Calculated properties

CaPd2Ag (I4/mmm), (114) surface | PBEsol | γ_surf: 1.00 J m⁻²
π-GdBO3 (C2/c, No. 15), (31-1) slab | r2SCAN | γ_surf: 0.88 J m⁻²
La2Al17 (R-3m), (0001) surface | r2SCAN | γ_surf: 0.89 J m⁻²
Ni8GaAs2 (Immm, No. 71), (001) slab, NM calculation | PBEsol | γ_surf: 1.72 J m⁻²
RbMo3Se3 (P6_3/m, No. 176), (11-20) slab | r2SCAN | γ_surf: 0.26 J m⁻²
BiGeTe3 (P-31m, No. 162), (0001) slab | r2SCAN | γ_surf: 0.04 J m⁻²
AgInMo2O8 (C2/c, No. 15), (102) slab | r2SCAN | γ_surf: 0.38 J m⁻²
AgIn3P2Te2 (P-4m2, No. 115), (001) slab | r²SCAN+rVV10 | γ_surf: 0.34 J m⁻²